First-principles data

A Zn atom (bonded to 4 O; 3.70 Å from the defect) at an O vacancy (charge +2; the missing O was bonded to 1 In, 1 Ga and 2 Zn; nearest metals Zn at 2.2 Å, In at 2.5 Å, Ga at 2.7 Å, Zn at 3.0 Å and In at 3.5 Å) in a-InGaZnO₄ (cooling rate 3 K/ps) was studied in LAK on r2SCAN geometries (remark: such values missed their lab check; a learned potential made the glass; includes a lasting rearrangement of the glass), where its ⁶⁷Zn NQCC (C_Q) equals 28.0 MHz.